Computed values

CN$_{2}$Nb$_{3}$ (Ima2, orthorhombic) by DFT (LDA) → density of states within about 0.4 eV of the Fermi energy 0.288 states/eV per atom
Y2CoPdC (P4/mmm) by rSCAN → volume per atom 18 Å³/atom
CdO$_{6}$TeZn$_{2}$ (R3, rhombohedral) by DFT-PBEsol (remark: without LO-TO splitting) → highest-frequency Γ mode without LO–TO splitting 672 cm⁻¹
RhScSe (F$\bar{4}$3m, cubic), in the unit cell of ScRhTe by optB88-vdW → calculated E$_{gap}$ 0.0 eV
AlAs$_{2}$In$_{5}$N$_{4}$ (P3m1, trigonal) by DFT-PBEsol → bulk modulus B$_{0}$ 96 GPa
Ag$_{2}$V (P6/mmm, hexagonal) by DFT (LDA) (remark: not the ground state; doubtful) → volume per atom 15 Å³/atom
Pb$_{2}$SSe$_{2}$Zn (P3m1, trigonal) by DFT-PBEsol → conduction-band effective mass 0.57 m_0
Sn2S3Se (P-1) by optB88-vdW (remark: doubtful: it includes the strain energy of another functional's geometry) → heat of formation -0.5 eV per atom